Computed values

formula & system & functional & remark & ground-state partial charge on Zr from Bader analysis [e] & QTAIM charge of Zr in the presence of the core hole, including the hole's charge [e] \\
\hline
monoclinic ZrO2(-111) hydroxylated to 4.5 bridged OH groups/nm² & surface Zr atom (bonded to 6 O, and to Cl of the adsorbate; 1.6 Å below the adsorbate-free surface's top heavy atom) beside reacted SOCl2 (split into OS (on O and Zr), HCl (with H from the slab, on Zr) and Cl (on Zr)), coverage 0.75 × 10¹⁴ cm⁻² & r2SCAN on r2SCAN+rVV10 geometries & other products may be lower & 2.62 & 2.68 \\